Computed values

When an Au dopant on a Pt site in AlPtCaSr (R3m) (with 14.3% gold) is calculated with r2SCAN+SOC, the density of states within about 0.4 eV of the Fermi level is 0.730 states/eV per atom.

When CdAg6Mg5 (C2/m) is calculated with HSE12s (remark: doubtful), the density of states within about 0.4 eV of the Fermi level is 0.235 states/eV per atom.

When a Ga dopant on a Zn site (6-fold site) in Zn2Ta (P63/mmc) (with 12.5% gallium) is calculated with hybrid DFT (HSE06), the density of states within about 0.4 eV of the Fermi level is 0.295 states/eV per atom.

When a Pt dopant on an Ir site in Ir2SrO6 (P-31m) (sublattice concentration 1/6) is calculated with DFT (r2SCAN) (remark: doubtful), the density of states within about 0.4 eV of the Fermi level is 0.446 states/eV per atom, the spin polarisation near the Fermi level is -13.25 % and the largest spin moment on one atom is 0.905 μB.

When NbMoC2 (P-62m) is calculated with DFT-PBEsol, the density of states within about 0.4 eV of the Fermi level is 0.562 states/eV per atom, the shear modulus (Hill average) is 164.4 GPa, the Young's modulus (Hill average) is 422.4 GPa, the highest zone-centre vibration of the computed cell is 724.4 cm⁻¹, the energy of mixing from MoC and NbC in the P-6m2 structure is 9.825 meV/atom and the Poisson's ratio (Hill average) is 0.284.

We ran HSE06+D3(BJ) on Ni2VTe3 (P21/m) and found that its density of states within about 0.4 eV of the Fermi level is 0.386 states/eV per atom.

When a Ga dopant on a Ni site in NiNb3Se6 (P6322) (sublattice concentration 1/4) is calculated with DFT-PBEsol (remark: not the ground state), the density of states within about 0.4 eV of the Fermi level is 0.585 states/eV per atom, the spin polarisation near the Fermi level is 0.95 %, the net spin moment of the cell is 3.327 μB and the largest spin moment on one atom is 0.538 μB.

We ran r2SCAN-L on Mg2Au3Ag3Hg (Cm) and found that its density of states within about 0.4 eV of the Fermi level is 0.275 states/eV per atom.

When a neutral In-on-Mg antisite defect (site 1 of 4) in In3Mg5Sr2 (P-4m2) (30-atom simulation cell) is calculated with DFT (r2SCAN), the density of states within about 0.4 eV of the Fermi level is 0.454 states/eV per atom.

When a neutral Cu-on-Al antisite in RhCuAl2 (Fm-3m) (32-atom cell) is calculated with DFT (r2SCAN), the density of states within about 0.4 eV of the Fermi level is 0.353 states/eV per atom.

When Ga2In5Sb7 (F222) is calculated with DFT (r2SCAN), the density of states within about 0.4 eV of the Fermi level is 0.398 states/eV per atom.

We ran hybrid DFT (HSE06) on a neutral Al-on-Cu antisite defect (site 3 of 3) in Al2Cu3Ti5 (P3m1) (40-atom simulation cell) and found that its density of states within about 0.4 eV of the Fermi level is 0.533 states/eV per atom.

We ran hybrid DFT (HSE06) on a P dopant on a Sb site (site 1 of 6) in AlGaIn4Sb6 (Pmm2) (sublattice concentration 1/12) (remark: doubtful) and found that its density of states within about 0.4 eV of the Fermi level is 0.303 states/eV per atom.

We ran DFT (r2SCAN) on a W dopant on a Nb site in NbO (Pm-3m) (with 8.33% tungsten) and found that its density of states within about 0.4 eV of the Fermi level is 0.413 states/eV per atom.

We ran SOGGA on Ga2In9Mg (P4/mmm) and found that its density of states within about 0.4 eV of the Fermi level is 0.424 states/eV per atom.

When Pt5Pu (Cm) is calculated with DFT-PBEsol, the density of states within about 0.4 eV of the Fermi level is 1.710 states/eV per atom and the largest spin moment on one atom is 4.412 μB.

We ran DFT (r2SCAN) on RuBr3 (P63/mcm) and found that its density of states within about 0.4 eV of the Fermi level is 0.701 states/eV per atom.

When a neutral C vacancy (next to 1 Mo, 4 Ti and 1 V) in MoVTi6C4 (R3m) (24-atom simulation cell) is calculated with DFT (LDA), the density of states within about 0.4 eV of the Fermi level is 0.820 states/eV per atom.

When a C dopant on a B site in NiRh2YB (P2/m) (sublattice concentration 1/6) is calculated with DFT-PBEsol, the density of states within about 0.4 eV of the Fermi level is 0.295 states/eV per atom.

When a Cd dopant on a Mg site (site 3 of 3) in AlPt3Mg2 (Cmmm) (sublattice concentration 1/12) is calculated with DFT (r2SCAN), the density of states within about 0.4 eV of the Fermi level is 0.223 states/eV per atom.

When Ta4Nb2Zr2Si3Ge (I4mm) is calculated with DFT (r2SCAN), the density of states within about 0.4 eV of the Fermi level is 0.404 states/eV per atom and the energy of mixing from ZrNbTa2Ge2 and ZrNbTa2Si2 in the P4mm structure is -4.176 meV/atom.

When Ga substituting for Ge in BaNi3Ge2 (P63/mmc) (1 in 12) is calculated with HSEsol, the density of states within about 0.4 eV of the Fermi level is 0.451 states/eV per atom.

We ran DFT-PBEsol on a F dopant on an O site (next to 1 Ir and 5 Li) in IrLi4O5 (I4/m) (with 6.67% fluorine) (remark: doubtful: the average over energy may be far from the value at the Fermi level itself, and can even change the other way) and found that its density of states within about 0.4 eV of the Fermi level is 0.480 states/eV per atom.

When TlV2Nb3 (Cmmm) is calculated with hybrid DFT (HSE06), the density of states within about 0.4 eV of the Fermi level is 0.565 states/eV per atom and the energy of mixing from V5Tl and Nb5Tl in the Cmmm structure is 36.99 meV/atom.

We ran HISS on a neutral Hf vacancy (site 1 of 2) in HfTaNbN3 (P3m1) (48-atom cell) and found that its density of states within about 0.4 eV of the Fermi level is 0.167 states/eV per atom.

When a neutral P interstitial in SrRh2P2 (I4/mmm) (25-atom cell) is calculated with DFT-PBEsol, the density of states within about 0.4 eV of the Fermi level is 0.632 states/eV per atom.

When Cu substituting for Mg in Mg2Sc3Hf (P4/mmm) (1 in 8) is calculated with DFT-PBEsol, the density of states within about 0.4 eV of the Fermi level is 1.112 states/eV per atom.

We ran DFT (r2SCAN) on a neutral vanadium-on-W antisite defect (8-fold site) in W3V4 (I4/mmm) (35-atom simulation cell) and found that its density of states within about 0.4 eV of the Fermi level is 1.052 states/eV per atom.

We ran DFT-PBEsol on neutral C in an interstitial position in NiPdPtCo (I-4m2) (32-atom simulation cell) and found that its density of states within about 0.4 eV of the Fermi level is 1.254 states/eV per atom, its spin polarisation near the Fermi level is -47.47 % and its largest spin moment on one atom is 1.958 μB.

When CdI2-type PdTe2 is calculated with optB86b-vdW, the density of states within about 0.4 eV of the Fermi level is 0.492 states/eV per atom.

When Sn2GeSi3C2 (Pmm2) is calculated with LAK, the density of states within about 0.4 eV of the Fermi level is 0.205 states/eV per atom.

We ran hybrid DFT (HSE06) on a neutral W vacancy (next to 8 W) in MoW4Nb (P3m1) (36-atom simulation cell) and found that its density of states within about 0.4 eV of the Fermi level is 0.402 states/eV per atom.